Calculated properties

Q: What does r2SCAN+rVV10 give for CsIn3Pb in Cmcm?
A: The mass density is 6.83 g cm⁻³, the signed distance to the hull of all other phases (positive above) is 14 meV per atom, the cohesive energy per atom is 2.58 eV per atom and the density of states at the Fermi level is 0.37 per eV per atom.

Task: estimate the r2SCAN, harmonic result for MoAlSi in P3212.
Answer: r2SCAN wavenumber of the lowest Γ-point optical phonon (negative when imaginary) 120 1/cm, frequency of the top phonon branch at Γ at the r2SCAN level, ignoring LO-TO splitting 409 1/cm, DFT (r2SCAN) frequency of the lowest-lying period-doubling lattice mode (imaginary taken as negative) 82 1/cm, wavenumber of the largest imaginary mode at the r²SCAN level (written as negative, 0 if absent) 0 1/cm, max. phonon freq. (r2SCAN) 440 1/cm and ⟨ωph⟩ (r2SCAN) 274 1/cm